WS2, two-dimensional (2D) nanosheet, 2L, θ = 180°, S-over-hollow registry by PBE+D3(BJ) -> a 3.159 angstrom, average nearest-neighbor distance ⟨dNN⟩ 2.409 angstrom, z_max − z_min of the atomic positions 9.297 angstrom, distance between the centres of the two layers 6.146 angstrom
Bi2Se2Te, two-dimensional (2D) nanosheet, bilayer, one layer rotated by 180°, Se directly above Te by r²SCAN+D3(BJ) -> a 4.223 angstrom, average nearest-neighbor distance ⟨dNN⟩ 2.939 angstrom, z_max − z_min of the atomic positions 17.34 angstrom, distance between the centres of the two layers 10.07 angstrom
MgNb3 [Pm-3n] by GGA-PBEsol -> a 5.224 angstrom, ρ 7.058 g/cc, average nearest-neighbor distance ⟨dNN⟩ 2.689 angstrom, average distance from Mg to its 12 nearest neighbors 2.920 angstrom
NbOS, two-dimensional (2D) nanosheet, bilayer, parallel stacking, O above a hollow site by PBE+D3(BJ) -> a 3.131 angstrom, average nearest-neighbor distance ⟨dNN⟩ 2.214 angstrom, z_max − z_min of the atomic positions 8.201 angstrom, distance between the centres of the two layers 5.478 angstrom
rhombohedral CdHgSSe [R3m] by GGA-PBE -> a 4.313 angstrom, length of lattice vector c 21.15 angstrom, ρ 6.201 g/cc, average nearest-neighbor distance ⟨dNN⟩ 2.619 angstrom, average distance from Se to its 4 nearest neighbors 2.685 angstrom
orthorhombic Sc2GaN3 [Immm] by GGA-PBE -> a 3.143 angstrom, cell length b 4.515 angstrom, length of lattice vector c 9.324 angstrom, ρ 5.061 g/cc, average nearest-neighbor distance ⟨dNN⟩ 2.193 angstrom, average distance from Ga to its 6 nearest neighbors 2.207 angstrom
In2SeS, two-dimensional (2D) nanosheet, bilayer, one layer rotated by 180°, Se directly above S by PBE+D3(BJ) -> a 3.933 angstrom, average nearest-neighbor distance ⟨dNN⟩ 2.593 angstrom, z_max − z_min of the atomic positions 14.22 angstrom, distance between the centres of the two layers 8.936 angstrom
orthorhombic Cd2Zn2S3Te [Pmm2] by GGA-PBE -> a 4.117 angstrom, cell length b 4.165 angstrom, length of lattice vector c 11.77 angstrom, ρ 4.768 g/cc, average nearest-neighbor distance ⟨dNN⟩ 2.476 angstrom, average distance from Cd to its 4 nearest neighbors 2.628 angstrom
body-centered cubic V by GGA-PBEsol -> a 2.959 angstrom, ρ 6.532 g/cc, average nearest-neighbor distance ⟨dNN⟩ 2.562 angstrom, average distance from V to its 8 nearest neighbors 2.562 angstrom; vs experiment: a = 3.04 Å (cubic), density 6.09 g/cm³ (bcc, 293 K)
InGaSe2, two-dimensional (2D) nanosheet by PBE+D3(BJ) -> a 3.891 angstrom, average nearest-neighbor distance ⟨dNN⟩ 2.572 angstrom, z_max − z_min of the atomic positions 5.127 angstrom
orthorhombic LiSbSe2 [Pmmn] by r²SCAN -> a 4.036 angstrom, cell length b 5.638 angstrom, length of lattice vector c 8.234 angstrom, ρ 5.080 g/cc, average nearest-neighbor distance ⟨dNN⟩ 2.735 angstrom, average distance from Li to its 6 nearest neighbors 2.848 angstrom
SbNbC2 [P63mc] by r²SCAN+D3(BJ) -> a 3.380 angstrom, length of lattice vector c 14.80 angstrom, ρ 5.413 g/cc, average nearest-neighbor distance ⟨dNN⟩ 2.097 angstrom, average distance from Nb to its 4 nearest neighbors 2.048 angstrom